First-principles data

Q: What does r2SCAN+rVV10 give for MoCl5 adsorbed on a full inhibitor layer of benzenethiol (bound by PhSH → C6H5S* + ½ H2; 2.8 per nm²), less one molecule per cell, on clean TiN(100) surface (A = 1.78 nm² per cell) (remark: the inhibitors move aside, over an unknown barrier)?
A: The shortest chlorine–titanium distance, from the molecule to the surface is 2.42 angstrom, the h(Mo) of the precursor above the uppermost heavy atom of the unperturbed layer is -1.1 angstrom and the adsorbate net charge from Bader analysis is -1.45 e.

Q: What does r2SCAN+rVV10 give for MoO2Cl2 adsorbed on a full inhibitor layer of acetic acid (bound by AcOH → C2H3O2* + H*; 3.2 per nm²), less one molecule per cell, on bare C54 TiSi₂(001) surface (A = 1.57 nm² per cell) (remark: the slab has a lower form)?
A: The shortest chlorine–titanium distance, from the molecule to the surface is 2.39 angstrom, the shortest molybdenum–silicon distance, from the molecule to the surface is 2.58 angstrom, the shortest oxygen–titanium distance, from the molecule to the surface is 1.81 angstrom, the h(Mo) of the precursor above the uppermost heavy atom of the unperturbed layer is -1.9 angstrom and the adsorbate net charge from Bader analysis is -1.29 e.

Q: What does r2SCAN+rVV10 give for MoO2Cl2 adsorbed on a full inhibitor layer of trimethoxy(propyl)silane (bound by Si(nPr)(OMe)3 + H* → SiC5H13O2* + CH4O; 2.0 per nm²), less one molecule per cell, on amorphous TiO₂ with 4.1×10¹⁴ OH/cm² (A = 1.46 nm² per cell) (remark: one patch of a glass that a learned potential made)?
A: The shortest chlorine–titanium distance, from the molecule to the surface is 2.57 angstrom, the shortest molybdenum–oxygen distance, from the molecule to the surface is 2.06 angstrom, the h(Mo) of the precursor above the uppermost heavy atom of the unperturbed layer is -1.7 angstrom and the adsorbate net charge from Bader analysis is -0.12 e.